DFT results

r²SCAN+rVV10 run on monoclinic Ga3 Mn5 Sn1 Ti1 (space group Pm) finished: ρ = 7.14 g/cm³, crystal binding energy relative to isolated atoms = 3.67 eV/atom, density of states at the Fermi level = 0.54 per eV per atom